Simulation summary

When GaAlAs2 (space group P3m1) (+1.2% uniaxial strain along [0001]) is calculated with PET-OMAD-S (machine-learned potential), the atomic volume is 23 Å3/atom.